{"formula": "Si-Si bond rupture of SiF-Si under attack by HF2⁻ (with NH4⁺) in aqueous solution, at a corner of a ten-atom cage of silicon with H caps, as on a (111) face (cluster model)", "case": "1 M pre-complexed etchant, +3 explicit H2O, associative route", "xc": "PBE0-D3(BJ)/SMD//B3LYP-D4", "remark": "this method missed its lab check; the change with temperature is unreliable", "lg(k/s⁻¹) per bond from Eyring theory at 80 °C and c(preassociated etchant) = 1 mol/L": -2.5}